loss of Cl⁻ from CHCl₂I on gas-phase electron attachment to leave neutral CHClI / B2GP-PLYP-D3(BJ)//ωB97X-D3(BJ) (remark: not checked against measurements) / reaction threshold energy from thermochemistry at 0 K -0.45 eV
gas-phase silylation RuCp2 + SiH4 → Ru(SiH3)Cp + CpH / r2SCAN-D4//ωB97X-D3(BJ) (remark: not checked against measurements) / enthalpy of the singlet transition state for step 2 of 2 relative to the separated reactants at 298 K 137.0 kJ mol⁻¹
carbon (C) (space group Fd-3m), interstitial N atom, minimum-energy configuration at every charge state / DD-r2SCAN / lowest eigenvalue of the elastic dipole tensor in charge state -1, with the Fermi level at the VBM (positive for lattice expansion) 8.7 eV / middle eigenvalue of the elastic dipole tensor, charge state -1, E_F at the valence band maximum (positive for lattice expansion) 13.3 eV / largest principal elastic dipole component, q = -1, Fermi level referenced to and set at the VBM (positive sign for lattice dilation) 66.4 eV
SiHBr₂ adsorbed on the Si-terminated (10-11) surface of hexagonal MoSi₂ / rev-vdW-DF2 (remark: the surface itself rearranges; some starts fell apart, so it may be short-lived) / shortest Si-Mo distance (adsorbate Si, surface Mo) 2.48 Å / shortest adsorbate-surface Si-Si bond length 2.59 Å / shortest H-Mo distance (adsorbate H, surface Mo) 1.94 Å / shortest Br-Si distance (adsorbate Br, surface Si) 2.63 Å / longest intra-adsorbate Br-Si bond length 2.46 Å / d_Si–H of the adsorbed species 1.66 Å
one tantalum atom on an unsupported, defect-free monolayer of 1H-WS₂ / r2SCAN+rVV10 (remark: this method missed its lab check) / energy of the transition state for crossing the sheet, with the free atom as zero -0.40 eV / energy change on moving one Ta atom from the bulk to the transition state for crossing the sheet 7.90 eV
the aqueous cleavage of the Si-O bond of Si(OH)3-OSi(OH)F2 (a cluster model of SiO2) by water, 3 further explicit waters, in pure water, associative path / LC-ωPBE-D3(BJ)/SMD//B3LYP-D4 (remark: this method missed its lab check; the change with temperature is unreliable) / log10 of the Eyring rate constant per bond (s⁻¹) in pure water at 80 °C 1.1 / log10 of the Eyring rate constant per bond (s⁻¹) in pure water at 160 °C 1.3
Mo–Hg pair (neutral atoms, isolated), lowest-lying state found, measured from the free-atom dissociation limit / scalar-relativistic Hartree-Fock (remark: not checked against measurements) / pair potential V(r) at r = 0.9 Å 443.5 eV / pair potential V(r) at r = 1 Å 276.9 eV / pair potential V(r) at r = 1.1 Å 178.0 eV / pair potential V(r) at r = 1.2 Å 117.6 eV / pair potential V(r) at r = 1.3 Å 79.76 eV / pair potential V(r) at r = 1.4 Å 55.51 eV
bcc Mo Σ3[1-10](441)/(225) ATGB / RPBE (remark: not checked against measurements) / work of separation 4.12 J m-2
bare RuAl(110), surface Ru atom (bonded to 6 Al and 4 Ru, and to 2 C of the adsorbate; 0.2 Å above the adsorbate-free surface's top heavy atom) beside intact adsorbed NiCp2, coverage 1.00 per nm² / r2SCAN ΔSCF on r2SCAN+rVV10 geometries (remark: its lab check passed, but had no case like this; partly dissociated, with a bond stretched by over 18%; its calibration, in a metal, may not carry over) / Ru 3d5/2 core-electron binding energy (CEBE) from E_F on a scale anchored to one measured line 278.94 eV
reaction SiHCH₃* → CH₃* + SiH* on Ru/Si-terminated CsCl-type RuSi(110) / harmonic transition-state theory on RPBE//rev-vdW-DF2 / log₁₀ of the forward rate constant k_f (s⁻¹) at 200 °C 0.4 / log₁₀ of the forward rate constant k_f (s⁻¹) at 300 °C 2.5 / log₁₀ of the forward rate constant k_f (s⁻¹) at 400 °C 4.0 / log10 of the reverse rate constant in s⁻¹ at 300 °C, per site at unit coverages 10.6
InGaZnO₄ in the amorphous state, Zn atom (bonded to 5 O; to 4 O without the defect; 2.75 Å from the defect) at interstitial H (charge +1; as a hydroxyl; nearest metals In at 2.5 Å, Ga at 2.6 Å, Ga at 2.7 Å, Zn at 2.7 Å and In at 3.0 Å) / r2SCAN meta-GGA (remark: not checked against measurements; a learned potential made the glass; without the cell's charged background, about 0.2 eV higher per unit of positive charge; with the core hole its sign may differ) / Zn 1s BE shift (initial state only) vs. mean Zn BE of the defect-free film -0.24 eV / Zn 1s binding energy shift in the initial-state approximation, relative to the same atom without the defect 0.29 eV
monoclinic HfO2 (space group P21/c), Cu on Hf's site, charge +1, spin 1, about C1 symmetry, nucleus: Hf with 7 O at 2.03 to 2.32 Å, 2.32 Å from the atom with the most spin / r2SCAN on HSE06 geometries (remark: hardly checked against measurements for such a metal; a lower, rearranged state exists; the ground state is unsure; the isotropic part lacks core polarization) / ¹⁷⁷Hf isotropic hyperfine parameter a_iso -15.6 MHz / ¹⁷⁷Hf dipolar HFC A_dip (A∥ = A_iso + 2A_dip) 0.36 MHz
stepped (0001) surface of 4H-SiC (bilayer step height), all other surface sites capped by H, reaction SiH4(g) → SiH3* + H* (dissociative adsorption) at two neighbouring atoms of a step's edge (bare C and bare C), periodic surface cell, 2.62 nm² / transition-state theory on RPBE//r2SCAN+rVV10 (remark: r2SCAN+rVV10 missed its lab check on barriers; a spin crossing wasn't calculated; its electronic state is in doubt) / log rate (base 10, s⁻¹ per free site) with the gas at 1 Torr as the initial state, at 1100 °C 2.6 / log rate (base 10, s⁻¹ per free site) with the gas at 1 Torr as the initial state, at 1350 °C 3.0 / log rate (base 10, s⁻¹ per free site) with the gas at 1 Torr as the initial state, at 1600 °C 3.3
amorphous Mo80C20, melt-quenched, atoms at rest / r2SCAN + Kubo-Greenwood on PBEsol geometries (remark: this method missed its lab check on glasses; a learned potential made the glass) / residual resistivity 122 μΩ·cm
gas-phase dissociation EtCp⁺ → C5H4⁺ (SMILES [C]1C=CC=C1) + C2H5, parent molecule: ethylcyclopentadienyl radical / ωB97M-V//ωB97X-D3(BJ) (remark: not checked against measurements; a ground state's spin is unsure) / fragmentation energy at 0 K 5.09 eV
an extra Cs atom in hydrogenated amorphous silicon nitride (SiN:H) with 20% H, charge +1, mean over cells / DD-PBE0 on r2SCAN geometries (remark: not checked against measurements; the glass is a bond-switching model; the guest binds to a flaw of the glass in some cells) / activation barrier for moving 10 Å from the ground-state site 4.92 eV
Ca–Nb pair (neutral atoms, isolated), lowest-energy electronic solution found / scalar-relativistic r2SCAN / energy of the next electron configuration found above the lowest at 2 Å separation 0.50 eV / energy of the next electron configuration found above the lowest at 2.2 Å separation 0.42 eV / energy of the next electron configuration found above the lowest at 2.4 Å separation 0.36 eV
surface reaction CCCCC(ads) → CCCC(ads) + C(ads) on Si-terminated MnP-type RhSi(011) (indexed with b < a < c) / RPBE//rev-vdW-DF2 (remark: not checked against measurements) / reaction energy E_rxn, non-interacting separate adsorbates 0.73 eV
copper (Cu) (space group Fm-3m), substitutional Ti-P pair (both on Cu sites), separated by 2.52 Å, their lattice sites by 2.53 Å, 4 host atoms adjacent to both, 108-site supercell / PBEsol on rescaled r2SCAN geometries (remark: the same calculation in r2SCAN missed its lab check on indium's pairs in Cu and Ag) / binding energy (positive for attraction) 0.270 eV
gaseous Sc(MeCp)3⁺, doublet, cation of: tris(methylcyclopentadienyl)scandium / ωB97X-D3(BJ) / energy of zero-point vibrations 9.227 eV
dehydrated amorphous SiO₂ with strained, exposed Si sites and 1.4 free OH/nm², C atom (bonded to 3 H and C) of intact adsorbed BuOH, θ = 0.69 nm⁻² / HSE06 ΔSCF on r2SCAN+rVV10 geometries (remark: its lab check passed, but had no case like this; one small patch, and a learned potential made the glass; the surface is metastable, as it has a lower form) / C 1s binding energy (referenced to the vacuum level of the adsorbate-free surface, calibrated to one measured line) 290.56 eV
cuprite (cuprous oxide), interstitial H atom, minimum-energy configuration at every charge state / DD-r2SCAN (remark: the supercell may bias an open shell's anisotropy; not checked against measurements) / lowest principal elastic dipole moment at charge 0 (positive sign: defect expands the lattice) 1.0 eV / median of the three elastic dipole tensor eigenvalues for the defect with charge 0 (positive when the crystal tends to expand) 1.0 eV / P_1 in the 0 charge state (elastic dipole principal values ordered P_1 ≥ P_2 ≥ P_3, positive for dilatation of the crystal) 2.9 eV
non-crystalline In–Ga–Zn oxide with [In]:[Ga]:[Zn] = 1:3:2, O atom (neighbours Ga at 1.87 Å (which has 4 O), Ga at 1.87 Å (4 O), Ga at 1.88 Å (4 O)), non-defective cell, melt-quench realization 4 / LAK ΔSCF on r2SCAN geometries (remark: not checked against measurements; a learned potential made the glass) / O 1s BE shift vs. mean O BE of the defect-free film 0.76 eV
α-alumina, substitutional Cu on the Al site / HSE06 hybrid DFT (remark: this method missed its lab check on levels) / PL band width W(300 K) for hole capture by the -2 state 0.82 eV
CaZnGe (space group P6₃/mmc), crystal structure from r2SCAN / r2SCAN + SOC / Fermi velocity averaged over the Fermi surface 4.18 ×10⁵ m/s
H₃PO₄-assisted hydrolysis of the Si–O bond in the SiO₂ cluster model Si(OSiH₃)(OH)₂-OSiH₃ in aqueous solution, 3 extra explicit H2O, [etchant] = 1 M, associative pathway / ωB97M-V/C-PCM//B3LYP-D4 (remark: this method missed its lab check; in ωB97M-V/SMD it lies below a neighboring minimum, so is no barrier from that side) / free energy of the second transition state (2 hydrogen transfers) with respect to the isolated reactants at 25 °C 90.9 kJ mol⁻¹ / Gibbs free energy change from the isolated reactants to the third transition state (coupled Si-O cleavage and H transfer) at 25 °C 84.9 kJ mol⁻¹
acid hydrolysis of the Si–Cl bond in SiCl₂(OH)-Cl by aqueous H₃O⁺, 3 extra explicit H2O, [etchant] = 1 M, associative pathway / DLPNO-CCSD(T)/CBS//B3LYP-D4 plus ωB97M-V/SMD solvation (remark: this method missed its lab check; probably too high, as the hydronium must stay beside the bond) / Gibbs free energy barrier at 25 °C (largest rise from the reactants or any preceding minimum) 78.6 kJ mol⁻¹ / log10 k (Eyring, per bond, k in s⁻¹, 25 °C, 1 M etchant) -1.0
rubidium (Rb) (space group Im-3m) / RPBE + Boltzmann transport with electron-phonon scattering / ρ_ph(295 K) 15.8 μΩ·cm / phonon-limited electron mean free path at 295 K, calculated as ρλ divided by the phonon-limited resistivity 17.4 nm
monoclinic zirconia, substitutional Al on the Zr site, charge 0, spin 1/2, about C1 symmetry, nucleus: Zr with 7 O at 2.04 to 2.30 Å, 4.77 Å from the atom with the most spin / DD-PBE0 on HSE06 geometries (remark: a lower, rearranged state exists; the isotropic part lacks core polarization) / axial hyperfine parameter b of ⁹¹Zr (defined by A∥ = a + 2b) -0.53 MHz
the gas-phase ion-pair formation e⁻ + FeCpCl(CO)2 → FeCp(CO)2⁺ + Cl⁻ + e⁻ / B2GP-PLYP-D3(BJ)//ωB97X-D3(BJ) (remark: not checked against measurements) / reaction threshold energy from thermochemistry at 0 K 6.78 eV
dissociative electron capture by gaseous Hf(O)H₂ to give HfH₂⁻ and atomic oxygen / ωB97M-V//ωB97X-D3(BJ) (remark: not checked against measurements) / reaction threshold energy from thermochemistry at 0 K 7.26 eV
O vacancy in the vicinity of the a-Al₂O₃/a-HfO₂ interface, 0.1 Å into the amorphous Al2O3 from interface 1, total charge +2, reaction: H in the O vacancy + H on a nearby anion → the vacancy + H2 / HISS (remark: one path at one site in one model; not checked against measurements) / forward activation energy 0.75 eV / energy of the transition state relative to the final state 1.07 eV / reaction energy -0.32 eV